First-principles data

Compound	Symmetry	Theory	Result
Cs2Co3(N3)8	P21/c	r²SCAN	average Cs Bader charge 0.91 e; average Co Bader charge 1.34 e; average N Bader charge -0.24 e
NpSr2O2N2	I4/mmm	r²SCAN	modulus of the oxygen nuclear quadrupole coupling e²Qq/h 0.785 MHz; highest pure quadrupole resonance frequency of oxygen 0.235 MHz; principal EFG component V_zz at the N site 0.54 ×10²¹ V/m²; N quadrupolar asymmetry parameter η_Q 0.76; modulus of the nitrogen nuclear quadrupole coupling e²Qq/h 0.267 MHz; highest pure quadrupole resonance frequency of nitrogen 0.251 MHz
Cu2ZrSc3	P4mm	r²SCAN	Im ε_inter at ħω = 0.5 eV 80; Im ε_inter at ħω = 0.75 eV 52; Im ε_inter at ħω = 1 eV 35; Im ε_inter at ħω = 1.25 eV 25; Im ε_inter at ħω = 1.5 eV 20; Im ε_inter at ħω = 2 eV 18
WAmO4	C2/c	HSE06	maximum magnitude of the atomic-sphere moment μ(Am) 5.50 Bohr magnetons; maximum magnitude of the atomic-sphere moment μ(W) 0.39 Bohr magnetons
ordered GaSb0.5P0.5	I-42d	r²SCAN	E above hull 37 meV per atom; cohesive energy per atom 3.25 eV/atom; mass per unit volume 5.03 g/cm³; E_form (SOC) -0.343 eV/atom
AlRuZr	Cmcm	r²SCAN	Im ε_inter at ħω = 0.5 eV 61; Im ε_inter at ħω = 0.75 eV 31; Im ε_inter at ħω = 1 eV 21; Im ε_inter at ħω = 1.25 eV 17; Im ε_inter at ħω = 1.5 eV 17; Im ε_inter at ħω = 2 eV 18
NiCeBr6	P-31m	HSE06	maximum magnitude of the atomic-sphere moment μ(Ni) 1.63 Bohr magnetons
La2TcO5	I4/m	HSE06	calculated band-gap energy 1.93 eV
Cu2In2Te3S	C2	r2SCAN+rVV10	elastic constant C44 31.4 GPa; elastic constant C55 20.7 GPa; elastic constant C66 32.3 GPa; elastic constant C15 -8.9 GPa; elastic constant C25 -0.2 GPa; elastic constant C35 8.2 GPa
Ga3NiSc3Si2	P-62m	r²SCAN	Ni–Ga nearest-neighbor distance 2.52 angstrom; Ga–Si nearest-neighbor distance 2.54 angstrom; Sc–Ni nearest-neighbor distance 2.67 angstrom
C6H18Cl2CoN18O4	P1	r2SCAN+rVV10	total magnetic moment per atom 0.02 μB per atom
C12H14CuN4O4	P21	r2SCAN+rVV10	C–H nearest-neighbor distance 1.07 angstrom; C–O nearest-neighbor distance 1.24 angstrom; C–N nearest-neighbor distance 1.33 angstrom; Cu–O nearest-neighbor distance 1.95 angstrom